{"formula": "CdZn4S2Te3", "sg": "Cm", "xc": "PET-OMAD-S+D3(BJ) (machine-learned potential)", "arithmetic mean of the Voigt and Reuss shear moduli [GPa]": 23.18, "VRH Young's modulus [GPa]": 61.61, "ν (Hill average)": 0.329, "v_L (polycrystal) [km s⁻¹]": 4.032, "isotropic aggregate V_S [km s⁻¹]": 2.036, "Debye temperature from elastic constants [K]": 234.4}
{"formula": "Ba2CaAl2As4", "sg": "C2/m", "xc": "GGA-PBEsol", "arithmetic mean of the Voigt and Reuss shear moduli [GPa]": 27.23, "VRH Young's modulus [GPa]": 68.10, "ν (Hill average)": 0.250, "v_L (polycrystal) [km s⁻¹]": 4.168, "isotropic aggregate V_S [km s⁻¹]": 2.405, "Debye temperature from elastic constants [K]": 267.7}
{"formula": "CdZrN2", "sg": "R-3m", "xc": "GGA-PBEsol", "arithmetic mean of the Voigt and Reuss shear moduli [GPa]": 64.06, "VRH Young's modulus [GPa]": 172.6, "second-order elastic constant C11 [GPa]": 388.0, "second-order elastic constant C12 [GPa]": 119.2, "second-order elastic constant C13 [GPa]": 105.5}
{"formula": "V2Cu3Ir3", "sg": "P-6m2", "xc": "PET-MAD-S 1.6 (machine-learned potential)", "arithmetic mean of the Voigt and Reuss shear moduli [GPa]": 109.4, "VRH Young's modulus [GPa]": 282.8, "second-order elastic constant C11 [GPa]": 405.3, "second-order elastic constant C12 [GPa]": 158.6, "second-order elastic constant C13 [GPa]": 126.4, "second-order elastic constant C33 [GPa]": 414.3}
{"formula": "Sc4SnN2Se", "sg": "P-6m2", "xc": "MACE-MPA-0 (machine-learned potential)", "arithmetic mean of the Voigt and Reuss shear moduli [GPa]": 75.60, "VRH Young's modulus [GPa]": 185.0, "second-order elastic constant C11 [GPa]": 216.2, "second-order elastic constant C12 [GPa]": 73.50, "second-order elastic constant C13 [GPa]": 55.96, "second-order elastic constant C33 [GPa]": 203.5}
{"formula": "CuGa2S3Br", "sg": "Cm", "xc": "PET-MAD-S 1.6 (machine-learned potential)", "arithmetic mean of the Voigt and Reuss shear moduli [GPa]": 25.21, "VRH Young's modulus [GPa]": 63.92, "ν (Hill average)": 0.268, "v_L (polycrystal) [km s⁻¹]": 4.372, "isotropic aggregate V_S [km s⁻¹]": 2.462, "Debye temperature from elastic constants [K]": 292.7}
{"formula": "K3AuSeS", "sg": "R3c", "xc": "GGA-PBEsol", "arithmetic mean of the Voigt and Reuss shear moduli [GPa]": 8.69, "VRH Young's modulus [GPa]": 22.79, "frequency of the highest optical mode at Γ in the computed cell [cm^-1]": 343.3, "energy relative to the composition-weighted average of K3AuSe2 and K3AuS2 in their R-3c forms [meV per atom]": 1.901, "ν (Hill average)": 0.311, "v_L (polycrystal) [km s⁻¹]": 2.956}
{"formula": "SnSi6C7", "sg": "I-4m2", "xc": "PET-OMAD-S (machine-learned potential)", "arithmetic mean of the Voigt and Reuss shear moduli [GPa]": 152.8, "VRH Young's modulus [GPa]": 365.6, "second-order elastic constant C11 [GPa]": 445.0, "second-order elastic constant C12 [GPa]": 32.95, "second-order elastic constant C13 [GPa]": 126.0, "second-order elastic constant C33 [GPa]": 345.5}
{"formula": "SrBi2O6", "sg": "P-31m", "xc": "r²SCAN", "arithmetic mean of the Voigt and Reuss shear moduli [GPa]": 37.66, "VRH Young's modulus [GPa]": 98.02, "second-order elastic constant C11 [GPa]": 179.6, "second-order elastic constant C12 [GPa]": 94.38, "second-order elastic constant C13 [GPa]": 48.84}
{"formula": "Ni5SiP", "sg": "P4/mmm", "xc": "PET-OMat-S (machine-learned potential)", "arithmetic mean of the Voigt and Reuss shear moduli [GPa]": 91.35, "VRH Young's modulus [GPa]": 238.7, "second-order elastic constant C11 [GPa]": 301.1, "second-order elastic constant C12 [GPa]": 148.2, "second-order elastic constant C13 [GPa]": 163.9, "second-order elastic constant C33 [GPa]": 294.2}
{"formula": "Al4NP3", "sg": "Amm2", "xc": "PET-MAD-S 1.6 (machine-learned potential)", "arithmetic mean of the Voigt and Reuss shear moduli [GPa]": 56.31, "VRH Young's modulus [GPa]": 141.1, "ν (Hill average)": 0.253, "empirical Vickers hardness estimate [GPa]": 8.503, "v_L (polycrystal) [km s⁻¹]": 8.200, "isotropic aggregate V_S [km s⁻¹]": 4.716}
{"formula": "Zr3TiBi2P2", "sg": "P3m1", "xc": "SevenNet-l3i5 (machine-learned potential)", "arithmetic mean of the Voigt and Reuss shear moduli [GPa]": 41.45, "VRH Young's modulus [GPa]": 109.6, "second-order elastic constant C11 [GPa]": 152.4, "second-order elastic constant C12 [GPa]": 75.41, "second-order elastic constant C13 [GPa]": 84.36, "second-order elastic constant C33 [GPa]": 129.1}